Crystal & System & Theory & Remark & Result \\
\hline
dissociation of adsorbed CH into C and H adatoms on the Al-terminated NiAl(100) surface & - & rev-vdW-DF2 & not checked against measurements & ΔE of reaction with adsorbates at infinite separation -0.13 eV \\
surface reaction Si3H8(ads) + F(ads) → SiH3SiH2SiH2(ads) + HF(ads) on Si-terminated hexagonal MoSi2(10-11) & - & rev-vdW-DF2 & not checked against measurements; a bond is so stretched that an adsorbate may be little more than its pieces & ΔE of reaction with adsorbates at infinite separation 0.21 eV \\
reaction Ti(CH3CH(CH3)O)4* → Ti(CH3CH(CH3)O)3* + CH3CH(CH3)O* on Si/Ti-terminated C54-TiSi2(131) (axes a < b < c) & - & rev-vdW-DF2 & this method puts whole depositions too far uphill & ΔE of reaction with adsorbates at infinite separation -1.42 eV \\
SiOₓ (amorphous, x = 1.5, cell formula Si44O66) & reaction Si-Si + HCl → Si-Cl + H-Si of one molecule with one Si-Si bond, at a 2.33 Å bond chosen as representative, where the Si under attack is bound to 3 O and 1 Si and the departing Si to 1 O and 3 Si, the latter's back bonds at 104°, 108° and 114° to the bond & r²SCAN+rVV10 & this method missed its lab check on reaction energies; the glass is a bond-switching model & reaction energy relative to the gas-phase molecule and the pristine glass (negative = exothermic) 0.10 eV \\